Calculated properties

Within r2SCAN+rVV10, a neutral vacancy on the Te sublattice in Ag1 Nd5 Te4 (space group Immm, No. 71) (Te-rich) is found to have a defect formation enthalpy ΔH_f of 4.26 eV.